DFT results

Calculations on Ba3Pb2ThO9 (P-3m1) with HSE06 yield a calculated least direct gap of 2.10 eV, a calculated band gap with spin-orbit coupling of 1.86 eV and a calculated least direct gap with spin-orbit coupling of 1.88 eV.